r2SCAN+rVV10 predicts that the reaction W-O + H2S → W-SH + H-O of one molecule with one W-O bond in amorphous WO3 (at one 1.94 Å bond picked for a low transition state, with the attacked W bonded to 5 O, and the leaving O to 2 W at an angle of 105° to the bond) (remark: a learned potential made the glass; other bonds change too; its cells are open ones, with large voids; counted from a lower form of the glass) has a ΔZPE of the pre-reaction complex (vs. free molecule + bare glass) of 0.10 eV. r2SCAN+rVV10 predicts that the reaction Si-O + NH3 → Si-NH2 + H-O of one molecule with one Si-O bond in densified amorphous SiO2 (at one 1.65 Å bond picked for a low transition state, with the attacked Si bonded to 4 O, and the leaving O to 2 Si at an angle of 123° to the bond) (remark: the glass is a bond-switching model) has a ΔZPE of the pre-reaction complex (vs. free molecule + bare glass) of 0.16 eV, a change in zero-point energy from the isolated gas molecule and empty glass to the transition state of 0.05 eV and a ZPE correction to ΔE_rxn (relative to the separated gas molecule and glass) of 0.09 eV.